r2SCAN+rVV10 gives 2D NbOI2 (monolayer, NbOI2 prototype) (with +1% biaxial strain applied, after relaxing an initially polar structure) (remark: not checked against measurements) a 2D stress along the metal-oxygen chain axis (positive if tensile) of 0.93 N/m and a 2D stress along the halogen-bridged axis (positive if tensile) of 0.75 N/m.